First-principles data

When a neutral vacant Sn site (site 2 of 2) in La$_8$Sn$_5$Te [I$\bar{4}$] (pure-element reservoirs, 28-atom supercell) is calculated with PET-OMAD-S (machine-learned potential), the defect formation energy is 2.31 eV.

We ran DFT (LDA) on neutral H in an interstitial position in CuIrGeS$_4$ [Imma] (pure-element reservoirs, 28-atom supercell) (remark: doubtful: it includes the strain energy of another functional's geometry) and found that its defect formation energy is 0.88 eV.

When a neutral O interstitial in BaPtBiO6 [P312] (27-atom cell, from the pure elements) is calculated with WC (remark: doubtful: it includes the strain energy of another functional's geometry), the defect formation energy is 0.53 eV.

When a neutral vacant Bi site (site 1 of 2) in Bi$_2$SbSe$_3$ [P$\bar{3}$m1] (pure-element reservoirs, 36-atom supercell) is calculated with PBEsol+D3(BJ) (remark: doubtful: it includes the strain energy of another functional's geometry), the defect formation energy is 2.95 eV.

We ran MS-B86bl on a neutral Cu vacancy in PtPd6Cu [P4/mmm] (32-atom cell, from the pure elements) (remark: doubtful: it includes the strain energy of another functional's geometry) and found that its defect formation energy is 1.60 eV.

When neutral antisite Si on the Ge sublattice (site 4 of 7) in Ge$_7$Si$_4$C [Cm] (pure-element reservoirs, 36-atom supercell) is calculated with DFT (r2SCAN), the defect formation energy is -0.30 eV.

When neutral antisite Sc on the Pt sublattice (4-fold site) in La$_2$ScPt$_3$Si$_4$ [P$\bar{4}$m2] (pure-element reservoirs, 30-atom supercell) is calculated with PET-OMat-S (machine-learned potential), the defect formation energy is 1.98 eV.

We ran SOGGA on a neutral Sr vacancy (9-fold site) in Sr3InO [Pmma] (30-atom cell, from the pure elements) (remark: doubtful: it includes the strain energy of another functional's geometry) and found that its defect formation energy is 2.27 eV.

When a neutral Sr-on-Au antisite in Sr2Pt3AuAs4 [P-4m2] (40-atom cell, from the pure elements) is calculated with PET-OMAD-S (machine-learned potential), the defect formation energy is -0.15 eV.

When neutral antisite Ir on the Co sublattice (site 3 of 5) in IrCo$_{14}$Pt [P4/mmm] (pure-element reservoirs, 32-atom supercell) is calculated with DFT (PBEsol), the defect formation energy is 0.37 eV.

When a neutral Au vacancy (next to 4 Au and 4 Sn) in Ca3Au9Sn2 [C2/m] (28-atom cell, from the pure elements) is calculated with DFT (r2SCAN), the defect formation energy is 0.65 eV.

When a neutral Pd vacancy in Ca2PdH4 [I4/mmm] (35-atom cell, from the pure elements) is calculated with DFT (LDA) (remark: doubtful: it includes the strain energy of another functional's geometry), the defect formation energy is 1.76 eV.

We ran DFT (LDA) on neutral antisite P on the Ga sublattice (site 3 of 8) in ordered GaP$_{0.625}$As$_{0.375}$ [P3m1] (pure-element reservoirs, 48-atom supercell) (remark: doubtful: it includes the strain energy of another functional's geometry) and found that its defect formation energy is 2.38 eV.

We ran DFT (PBEsol) on neutral antisite Ta on the W sublattice (site 1 of 2) in TaNb$_3$W$_2$C$_3$ [P3m1] (pure-element reservoirs, 36-atom supercell) and found that its defect formation energy is -0.78 eV.

We ran r2SCAN+SOC on neutral H in an interstitial position in Au$_{14}$ZnIn [P4/mmm] (pure-element reservoirs, 32-atom supercell) (remark: doubtful: it includes the strain energy of another functional's geometry) and found that its defect formation energy is 0.83 eV.

When a neutral vacant Sc site in ScHfAg$_4$ [P4/mmm] (pure-element reservoirs, 24-atom supercell) is calculated with r2SCAN+rVV10 (remark: doubtful: it includes the strain energy of another functional's geometry), the defect formation energy is 2.81 eV.

When a neutral V-on-Ru antisite in VRuIr6 [P4/mmm] (32-atom cell, from the pure elements) is calculated with r2SCAN+SOC (remark: doubtful: it includes the strain energy of another functional's geometry), the defect formation energy is -2.04 eV.

When neutral antisite Ni on the Au sublattice in Au$_2$Ni$_3$Sn$_2$ [R$\bar{3}$m] (pure-element reservoirs, 28-atom supercell) is calculated with DFT (PBEsol), the defect formation energy is 0.36 eV.

We ran PET-OMat-S (machine-learned potential) on a neutral vacant vanadium site in Ba$_2$VN$_3$ [Cmcm] (pure-element reservoirs, 36-atom supercell) and found that its defect formation energy is 11.21 eV.

We ran hybrid DFT (HSE06) on a neutral Rh vacancy (next to 2 Ni and 10 Rh) in Rh7Ni [Fm-3m] (32-atom cell, Ni-rich) (remark: doubtful: it includes the strain energy of another functional's geometry) and found that its defect formation energy is 1.66 eV.

We ran r2SCAN+SOC on a neutral Sb interstitial in ordered InAs$_{0.25}$Sb$_{0.75}$ [Pm] (pure-element reservoirs, 32-atom supercell) (remark: doubtful: it includes the strain energy of another functional's geometry) and found that its defect formation energy is 2.23 eV.

We ran r2SCAN+rVV10 on neutral antisite Mo on the S sublattice (site 2 of 4) in ZrTaMo$_2$S$_8$ [P$\bar{6}$m2] (pure-element reservoirs, 36-atom supercell) and found that its defect formation energy is 4.08 eV.

When a neutral vacant Mo site in Mo$_2$C [Pnnm] (24-atom host supercell, Mo-rich regime) is calculated with vdW-DF2 (remark: doubtful: it includes the strain energy of another functional's geometry), the defect formation energy is 1.26 eV.

When neutral antisite Ni on the Ga sublattice (11-fold site) in MgNi$_6$Ga$_8$ [R$\bar{3}$] (pure-element reservoirs, 30-atom supercell) is calculated with DFT (LDA) (remark: doubtful: it includes the strain energy of another functional's geometry), the defect formation energy is 1.23 eV.